Computed values

[HSE] α-Al2O3 in R-3c, Fe on Al's site, charge +2, 3 unpaired electrons: on-site force constant of Fe (softest direction) = 33.4 eV/Å², on-site force constant of Fe (intermediate direction) = 35.3 eV/Å², on-site force constant of Fe (stiffest direction) = 35.3 eV/Å²
[GGA-PBEsol] wurtzite AlN in P63mc, interstitial Fe, neutral, 2 unpaired electrons: on-site force constant of Fe (softest direction) = 11.0 eV/Å², on-site force constant of Fe (intermediate direction) = 21.7 eV/Å², on-site force constant of Fe (stiffest direction) = 21.7 eV/Å²
[GGA-PBEsol] 3C-SiC, iron interstitial defect, defect charge of +2: on-site force constant of Fe (in any direction) = 32.5 eV/Å²
[HSE] monoclinic Ga2O3, iron interstitial defect, charge state +1, 3 unpaired electrons (remark: rough, as an atom is too loosely held to be harmonic): on-site force constant of Fe (softest direction) = 4.8 eV/Å², on-site force constant of Fe (intermediate direction) = 8.9 eV/Å², on-site force constant of Fe (stiffest direction) = 30.8 eV/Å²
[HSE] c-In2O3, iron interstitial defect, charge state +2, 4 unpaired electrons (remark: rough, as an atom is too loosely held to be harmonic; rough, as it relaxed to another structure than r2SCAN's; that move may be an artifact of one k-point): on-site force constant of Fe (softest direction) = 9.7 eV/Å², on-site force constant of Fe (intermediate direction) = 9.7 eV/Å², on-site force constant of Fe (stiffest direction) = 10.0 eV/Å²